Simulation summary

dissociation of adsorbed SiH3SiH2SiH2 to adsorbed SiH2SiH2 and SiH3 on Si-terminated HfSi(210) (lattice constants b < c < a) by harmonic transition-state theory on rev-vdW-DF2 (remark: this method missed its lab check on barriers; an adsorbate has partly split; no saddle was found on the path) => log₁₀ of the forward rate constant k_f (s⁻¹) at 200 °C 9.4, log₁₀ of the forward rate constant k_f (s⁻¹) at 300 °C 10.2, log₁₀ of the forward rate constant k_f (s⁻¹) at 400 °C 10.7
amorphous In-Zn mixed oxide with a molar In-to-Zn ratio of 1:1, Zn atom (bonded to 5 O; to 4 O without the defect; 3.83 Å from the defect) at an O vacancy with one H 2.2 Å away (charge -1; as H on metal; the missing O was bonded to 2 In and 1 Zn; the metals nearest to the vacant site are Zn at 1.7 Å, In at 1.7 Å, In at 1.9 Å, Zn at 3.1 Å and Zn at 3.5 Å) by r²SCAN (remark: not checked against measurements; a learned potential made the glass; it may ionize in a larger cell; metals trap two of the electrons, and in HSE06 such forms are almost never as stable as charge +1; without the cell's charged background, about 0.2 eV higher per unit of positive charge; with the core hole its sign may differ) => Zn 1s BE shift (initial state only) vs. mean Zn BE of the defect-free film 0.03 eV, initial-state contribution to the Zn 1s binding energy shift, referenced to the same atom with no defect present -0.15 eV
reaction Co(Me-amd)2* → Co(CH3NC(CH3)NCH2)(Me-amd)* + H* on Co/Si-terminated CoSi(100) precovered with 20.5 Co per nm², 1.56 nm² cell, Me-amd: N,N'-dimethylacetamidinate by harmonic transition-state theory on optB88-vdW//rev-vdW-DF2 (remark: the same calculation in rev-vdW-DF2 missed its lab check on clean surfaces' barriers; may be too fast, as any rise to the separated fragments isn't counted) => log₁₀ of the forward rate constant k_f (s⁻¹) at 200 °C 4.4, log₁₀ of the forward rate constant k_f (s⁻¹) at 300 °C 5.8, log₁₀ of the forward rate constant k_f (s⁻¹) at 400 °C 6.8, reactive sticking coefficient at 300 °C (log10) 0.0
alpha-molybdenum ditelluride, erbium at the molybdenum position (ErMo) by r2SCAN+rVV10 with HSE06 band edges (remark: the carriers may be the host's own; this method missed its lab check; 4f levels left out) => E(0/−) - E_VBM 0.47 eV, E_CBM - E(0/−) 0.72 eV, E(−/2−) - E_VBM 0.79 eV, E_CBM - E(−/2−) 0.40 eV
amorphous phase of In-Ga-Zn-O with 2:3:1 cation stoichiometry, O atom (neighbours Ga at 1.85 Å (which has 5 O), Ga at 1.89 Å (5 O), Zn at 2.18 Å (4 O); 2.87 Å from the defect) at an O vacancy holding one H (charge -1; as H on metal; the missing O was bonded to 1 In, 1 Ga and 1 Zn; nearest metals In at 1.8 Å, Zn at 2.1 Å, Ga at 2.3 Å, In at 3.2 Å and In at 3.3 Å) by HSE06 on r2SCAN geometries (remark: such values missed their lab check; a learned potential made the glass; it may ionize in a larger cell; metals trap two of the electrons, and in HSE06 such forms are almost never as stable as charge +1; includes a lasting rearrangement of the glass) => ¹⁷O C_Q 6.34 MHz, electric-field-gradient (EFG) asymmetry η 0.57
bare Ru(0001), band of the bend of CH bonded to two C and Ru (mixed with the C-C stretch of CH bonded to two C and Ru; the 4th highest in wavenumber of 6 such; one mode per cell) at the reacting site before the step C5H5* → C5H4* + H* (earlier: Cp is adsorbed alone), 1.0 nm² cell by PBEsol (remark: such values missed their lab check in r2SCAN+rVV10) => wave number (harmonic) 934 cm-1
surface step CCHCHCHCHCC* → CHCHCHC* + CHCC* on aluminum/copper-terminated θ-CuAl2(101) by r2SCAN+rVV10//rev-vdW-DF2 (remark: the same calculation in rev-vdW-DF2 missed its lab check; the surface itself rearranges; the barrier may be far too high, as the path may not begin at the reactant's lowest pose) => intrinsic activation energy of the surface step, from the adsorbed reactant 1.20 eV
the reaction SiClN(C(CH3)(NCH3))(CH3)* → SiN(C(CH3)(NCH3))(CH3)* + Cl* on Sc/Si-terminated ScSi(010) (axes c < a < b) by rev-vdW-DF2 (remark: this method missed its lab check; no saddle was found on the path) => barrier along the proposed path, relative to the adsorbed reactant 0.00 eV
amorphous Zn2SiO4, reaction Zn-O + H2 → Zn-H + H-O of one molecule with one Zn-O bond, mean over 3 typical bonds by r2SCAN on r2SCAN+rVV10 geometries (remark: barely checked against measurements; a learned potential made the glass; probably about 0.2 eV too low, to judge by coupled cluster on molecules; the search is unsure in glasses with a metal; reducing the cations instead may be far more favourable; at some sites a higher saddle may lie on the way) => ΔE‡ (relative to the separated gas molecule and glass) 1.83 eV
gas-phase dissociation Mg(OH)(hfac) → Mg(hfac) + OH, hfac: hexafluoroacetylacetonato by PBE0-D3(BJ)//ωB97X-D3(BJ) (remark: not checked against measurements) => bond dissociation energy at 0 K 4.58 eV
fluorinated monoclinic HfO2(-111) with a surface F density of 18.3 × 10¹⁴ cm⁻², Al atom (bonded to 2 C and Cl, and to F of the surface) of intact adsorbed AlMe2Cl, at a coverage of 0.76/nm² by HSE06 ΔSCF on r2SCAN+rVV10 geometries (remark: its lab check passed, but had no case like this; the surface is metastable, as it has a lower form; its calibration, in a metal, may not carry over; a bond of the surface opens) => Al 2p3/2 core-level binding energy (CLBE, from the surface's pre-adsorption vacuum level, aligned to one measured peak) 79.71 eV
Si(100)-2×1 slab with the dangling bond of every dimer atom saturated by one H, reaction Si-H* + AlCl3 → Si-Cl* + AlHCl2 (ligand's swap with surface hydrogen), cell area 1.18 nm² by transition-state theory on HSE06-D3(BJ)//r2SCAN+rVV10 (remark: not checked against measurements; the products lie above the transition state) => log10 of the barrier-crossing rate in s⁻¹ per vacant site from the gas phase at 200 °C and 1 Torr 1.5, log10 of the barrier-crossing rate in s⁻¹ per vacant site from the gas phase at 300 °C and 1 Torr 1.5, log10 of the barrier-crossing rate in s⁻¹ per vacant site from the gas phase at 400 °C and 1 Torr 1.5, log10 surface reaction rate constant (s⁻¹, from the adsorbed state, 100 °C) 1.2, log10 surface reaction rate constant (s⁻¹, from the adsorbed state, 200 °C) 3.6, log10 surface reaction rate constant (s⁻¹, from the adsorbed state, 300 °C) 5.1